CaFe₂S₄ (#87) by TASK -> maximum spin magnetic moment on a single atom 3.671 μB
HfZrBr8 (P2) by r2SCAN+D3(BJ) (remark: doubtful) -> harmonic average of the effective mass of holes over crystal directions 1.383 m0